Simulation summary

crystal  symmetry  case  method  remark  result
Cu  Fm-3m  free-standing 1.86 nm thick (111) film, 9 atomic layers, with 9 O atoms/nm² adsorbed in an ordered layer on the top face, 300 K, current along [10-1], by projection on atomic spheres  r²SCAN  magnetic here, unlike the bulk, perhaps spuriously; functionals differ widely on its moments  layer-resolved ballistic conductance fraction (layer 6 from the top) 11.1 %; layer-resolved ballistic conductance fraction (layer 7 from the top) 11.2 %; layer-resolved ballistic conductance fraction (layer 8 from the top) 10.9 %; layer-resolved ballistic conductance fraction (layer 9 from the top) 11.2 %
the gas-phase ion-pair formation e⁻ + Al(SiCl3)Cl2 → AlCl2⁺ + SiCl3⁻ + e⁻  -  -  PBE0-D3(BJ)//ωB97X-D3(BJ)  not checked against measurements  thermochemical threshold Eth(0 K) 8.03 eV